Simulation summary

HSE06 gives Cd2MgSe4Zn (I-42m, tetragonal) a calculated direct band gap of 2.19 eV. r2SCAN gives Hf36Al18BN18 (P-6m2) (no spin) a volume of 15.5 Å^3/atom. r2SCAN predicts that Al4W11 (P42/mnm, tetragonal) has a volume of 15.4 Å^3/atom. r2SCAN gives the (101) surface of La2Ir2Ga (C2/c) a surface energy γ of 1.04 J/m². G0W0 with spin-orbit coupling predicts that CaCl2-type CaBr2 (Pnnm) has a calculated energy gap of 7.42 eV. r2SCAN predicts that MgPtSr (Pnma, orthorhombic) has a calculated energy gap of 0.00 eV. r2SCAN predicts that the (210) surface plane of FeB-type manganese monoboride (Pnma, orthorhombic) has a vacuum work function of 4.89 eV. r2SCAN gives TcAlSi (I4mm) a bulk modulus K of 206 GPa. r2SCAN gives Ba6O8Zr (I4/mmm, tetragonal) a D_calc of 5.88 g/cm^3, an energy relative to competing phases of 24 meV/atom and a cohesive energy of 5.73 eV per atom. r2SCAN predicts that Ba4Mo3O10 (I4/mmm, tetragonal) has a D_calc of 6.81 g/cm^3, an energy relative to competing phases of 1 meV/atom, a cohesive energy of 5.82 eV per atom and an electronic density of states at the Fermi level N(EF) of 0.30 per eV per atom. HSE06 predicts that Bi15GaGd16O48 (R3, rhombohedral) has a calculated energy gap of 3.79 eV. r2SCAN gives Li2RhSr (Pmmn, orthorhombic) a shear modulus of 19 GPa and a Young's modulus of 47 GPa.